First-principles data

Compound & Case & Functional & Remark & Result \\
\hline
GeO2 in non-crystalline form & reaction Ge-O + CH3OH → Ge-OCH3 + H-O of one molecule with one Ge-O bond, for one representative 1.76 Å Ge–O bond, attacked Ge coordinated by 4 O, leaving O by 2 Ge, Ge–O–Ge angle 126° & PBE0-D3(BJ) on r2SCAN+rVV10 geometries & the same calculation in r2SCAN+rVV10 missed its lab check on reaction energies; a learned potential made the glass; the attacked bond doesn't fully break & energy of reaction from the separated gas molecule and glass, negative when energetically favored 0.49 eV \\
hydroxylated α-Al2O3(0001) (15.3 bridging OH nm⁻²) & reaction O-Si(OEt)3* + H2O → O-Si(OH)(OEt)2* + EtOH (co-reactant's ligand exchange; following O-H* + Si(OEt)4 → O-Si(OEt)3* + EtOH; the grafted Si is bonded to one O of the surface), lateral cell size 1.37 nm² & r2SCAN+rVV10 & charges from the smooth valence density & Bader atomic charge on the reacting Si centre at the saddle point 3.23 e \\